## Lu adatom on Al/Lu-terminated C15 Al2Lu(110), unreconstructed, termination with the lowest surface energy
DFT (r2SCAN) results
remark: not checked against measurements; its lowest form is Lu on Al's site plus Al adatom; a lower path may exist; uses lower magnetic states in which it wasn't relaxed; a lower electronic state may exist; this ideal face wouldn't be stable in equilibrium
Vineyard attempt frequency across [-110]: 12 THz
ν<sub>imag</sub> at the saddle point (magnitude), across [-110]: 1.3 THz

## Ni adatom on Si-terminated fluorite NiSi2(311), unreconstructed, termination with the lowest surface energy
DFT (r2SCAN) results
remark: not checked against measurements; its lowest form is Ni on Si's site plus Si adatom; a lower path may exist; a lower form of the defect may exist; this ideal face wouldn't be stable in equilibrium
Vineyard attempt frequency across [0-11]: 36 THz
ν<sub>imag</sub> at the saddle point (magnitude), across [0-11]: 2.0 THz

## single Ca adatom on the Al-terminated I4/mmm Al<sub>4</sub>Ca(112) surface, unreconstructed, termination with the lowest surface energy
DFT (r2SCAN) results
remark: not checked against measurements
harmonic TST attempt frequency for the [-110] hop: 3.6 THz
magnitude of the imaginary mode frequency at the saddle point for the hop along [-110]: 1.4 THz

## the Si adatom on Si-terminated C40 NbSi2(10-11), top atoms shifted to the lowest form found in the cut's own cell
DFT (r2SCAN) results
remark: not checked against measurements; this form of the face wouldn't be stable in equilibrium
harmonic TST attempt frequency for the [010] hop: 110 THz
magnitude of the imaginary mode frequency at the saddle point for the hop along [010]: 1.8 THz

## Ca vacancy on the Ca-terminated C15-Al<sub>2</sub>Ca(111) surface, as-cleaved surface cell kept, top atoms shifted to the lowest minimum found
DFT (r2SCAN) results
remark: not checked against measurements; this form of the face wouldn't be stable in equilibrium
Vineyard attempt frequency ν*: 3.7 THz
magnitude of the imaginary frequency along the reaction coordinate at the barrier top: 1.7 THz

## Rh adatom on the B20 RhSi(111) slab terminated by a layer of Si atoms, unreconstructed, termination with the lowest surface energy
DFT (r2SCAN) results
remark: not checked against measurements; uses lower magnetic states in which it wasn't relaxed; this ideal face wouldn't be stable in equilibrium
Vineyard attempt frequency ν*: 16 THz
magnitude of the imaginary frequency along the reaction coordinate at the barrier top: 1.6 THz

## silicon vacancy defect on the (101)-oriented surface of MnP-type NiSi terminated by Si atoms, as-cleaved surface cell kept, top atoms shifted to the lowest minimum found
DFT (r2SCAN) results
remark: not checked against measurements; a lower path may exist; this form of the face wouldn't be stable in equilibrium
Vineyard attempt frequency across [010]: 1.5 THz
ν<sub>imag</sub> at the saddle point (magnitude), across [010]: 2.7 THz

## the Ti adatom on Si/Ti-terminated FeB-type TiSi(010), ideal cut
DFT (r2SCAN) results
remark: not checked against measurements; its lowest form is Ti on Si's site plus Si adatom; uses lower magnetic states in which it wasn't relaxed; this ideal face wouldn't be stable in equilibrium
Vineyard attempt frequency across [001]: 130 THz
ν<sub>imag</sub> at the saddle point (magnitude), across [001]: 3.1 THz

## Si-site vacancy at the Pd/Si-terminated surface of the Fe<sub>2</sub>P-type Pd<sub>2</sub>Si(10-10) slab, unreconstructed, termination with the lowest surface energy
DFT (r2SCAN) results
remark: not checked against measurements; the vibrations may not be converged with the k-points; the crystal distorts easily, so it may depend on the cell; may be far off, as the crystal is nearly unstable
harmonic TST attempt frequency for the [001] hop: 15 THz

## missing copper atom on the C2/m CuAl(100) surface terminated by both aluminum and copper, ideally cut from the bulk at the most stable terminating plane, unit-cell β of 125°
DFT (r2SCAN) results
remark: not checked against measurements; this ideal face wouldn't be stable in equilibrium
harmonic TST attempt frequency for the [0-10] hop: 93 THz
magnitude of the imaginary mode frequency at the saddle point for the hop along [0-10]: 2.1 THz

## the Ru adatom on hcp Ru(0001), ideal cut
DFT (r2SCAN) results
remark: not checked against measurements; uses lower magnetic states in which it wasn't relaxed
Vineyard attempt frequency ν*: 19 THz
magnitude of the imaginary frequency along the reaction coordinate at the barrier top: 2.4 THz

## the Zr vacancy on Al-terminated L12 Al3Zr(110), ideal cut, lowest-energy termination
DFT (r2SCAN) results
remark: not checked against measurements; a lower path may exist
harmonic TST attempt frequency for the [001] hop: 180 THz
magnitude of the imaginary mode frequency at the saddle point for the hop along [001]: 2.4 THz

## Au adatom on Al/Au-terminated fluorite AuAl2(110), ideal bulk-truncated surface
DFT (r2SCAN) results
remark: not checked against measurements; may depend on the cell's size; this ideal face wouldn't be stable in equilibrium
Vineyard attempt frequency across [-110]: 1.6 THz
ν<sub>imag</sub> at the saddle point (magnitude), across [-110]: 1.0 THz

## silicon vacancy on the silicon-terminated (021) face of C49-type TiSi<sub>2</sub>, ideal bulk-truncated surface
DFT (r2SCAN) results
remark: not checked against measurements; another, rearranged cut of this plane is lower; this ideal face wouldn't be stable in equilibrium
Vineyard attempt frequency across [100]: 6.7 THz
ν<sub>imag</sub> at the saddle point (magnitude), across [100]: 2.7 THz

## IrAl<sub>3</sub> (P6<sub>3</sub>/mmc), Al<sub>i</sub> center
DFT (r2SCAN) results
remark: not checked against measurements; may depend on the cell's size; may not be converged with the cell's size; uses lower magnetic states in which it wasn't relaxed; the crystal distorts easily, so it may depend on the cell; an unusually large prefactor, for which the harmonic approximation is untested
Vineyard attempt frequency along c: 410000 THz

## Re2Al (I4/mmm), Re on Al's site paired with one Al vacancy
DFT (r2SCAN) results
remark: not checked against measurements; uses lower magnetic states in which it wasn't relaxed; an unusually large prefactor, for which the harmonic approximation is untested
Vineyard attempt frequency along c: 4300 THz

## single silicon atom adsorbed on the Ru/Si-terminated (110) face of RuSi in the CsCl structure, ideal bulk-truncated surface
DFT (r2SCAN) results
remark: not checked against measurements
harmonic TST attempt frequency for the [001] hop: 1.2 THz
magnitude of the imaginary mode frequency at the saddle point for the hop along [001]: 3.0 THz

## silicon vacancy on the silicon-terminated (130) face of C49-type ZrSi<sub>2</sub>, unreconstructed, termination with the lowest surface energy
DFT (r2SCAN) results
remark: not checked against measurements; a lower path may exist; this ideal face wouldn't be stable in equilibrium
Vineyard attempt frequency across [001]: 63 THz
ν<sub>imag</sub> at the saddle point (magnitude), across [001]: 4.0 THz

## aluminum vacancy defect on the (210)-oriented surface of CsCl-type RhAl terminated by Al atoms, unreconstructed, termination with the lowest surface energy
DFT (r2SCAN) results
remark: not checked against measurements
Vineyard attempt frequency across [001]: 36 THz
ν<sub>imag</sub> at the saddle point (magnitude), across [001]: 5.4 THz

## atomic Si(ads) on the Si-terminated (101) plane of ThSi<sub>2</sub>-type LaSi<sub>2</sub>, as-cleaved surface cell kept, top atoms shifted to the lowest minimum found
DFT (r2SCAN) results
remark: not checked against measurements; a lower path may exist
harmonic TST attempt frequency for the [010] hop: 11 THz
magnitude of the imaginary mode frequency at the saddle point for the hop along [010]: 2.7 THz

## W<sub>5</sub>Si<sub>3</sub> (I4/mcm), Si_W-V_W pair
DFT (r2SCAN) results
remark: not checked against measurements; a lower path may exist; an unusually large prefactor, for which the harmonic approximation is untested
Vineyard attempt frequency along c: 9100 THz

## the Al adatom on Al-terminated CsCl-type RuAl(111), ideal cut, lowest-energy termination
DFT (r2SCAN) results
remark: not checked against measurements; this ideal face wouldn't be stable in equilibrium; uses lower magnetic states in which it wasn't relaxed
Vineyard attempt frequency ν*: 0.92 THz
magnitude of the imaginary frequency along the reaction coordinate at the barrier top: 2.8 THz

## adsorbed Ca atom on Ca/Si-terminated CaSi(001) (CrB structure), ideal bulk-truncated surface
DFT (r2SCAN) results
remark: not checked against measurements; uses lower magnetic states in which it wasn't relaxed; this ideal face wouldn't be stable in equilibrium
Vineyard attempt frequency across [100]: 7.3 THz
ν<sub>imag</sub> at the saddle point (magnitude), across [100]: 1.1 THz

## gold adatom on the aluminum/gold-terminated (10-1) face of AuAl (P21/m), ideally cut from the bulk at the most stable terminating plane, unit-cell β of 92°
DFT (r2SCAN) results
remark: not checked against measurements; may depend on the cell's size; this ideal face wouldn't be stable in equilibrium
harmonic TST attempt frequency for the [010] hop: 15 THz
magnitude of the imaginary mode frequency at the saddle point for the hop along [010]: 0.8 THz

## single hafnium atom adsorbed on the Al/Hf-terminated (001) face of HfAl in the CrB structure, ideal bulk-truncated surface
DFT (r2SCAN) results
remark: not checked against measurements; its lowest form is Hf on Al's site plus Al adatom; a lower path may exist; uses lower magnetic states in which it wasn't relaxed; this ideal face wouldn't be stable in equilibrium
Vineyard attempt frequency across [100]: 27 THz
ν<sub>imag</sub> at the saddle point (magnitude), across [100]: 1.1 THz

## the Si vacancy on Si/Zr-terminated CrB-type ZrSi(111), ideal cut, lowest-energy termination
DFT (r2SCAN) results
remark: not checked against measurements; uses lower magnetic states in which it wasn't relaxed
harmonic TST attempt frequency for the [1-10] hop: 63 THz
magnitude of the imaginary mode frequency at the saddle point for the hop along [1-10]: 3.5 THz